Computed values

Crystal, Symmetry, Theory, Total magnetic moment per atom [Bohr magnetons per atom]
Y2CoIn6, Cmmm, r²SCAN, 0.00